DFT results

- KBaAgGeTe4 (space group I222), neutral Ag vacancy, Ag-rich: r²SCAN+rVV10 ΔE_f 0.7 eV